Calculated properties

Task: estimate the r2SCAN+rVV10//rev-vdW-DF2 result for Ir(acac)(CO)2 adsorbed on Ir(111) precovered with 3.7 NH per nm² (1.61 nm² cell, acac: acetylacetonate) (remark: the same calculation in rev-vdW-DF2 missed its lab check on clean surfaces; the layer has a lower arrangement that the search missed; the search may have missed a lower arrangement of the layer).
Answer: ΔE_ads relative to the clean surface (positive = weaker adsorption) 0.38 eV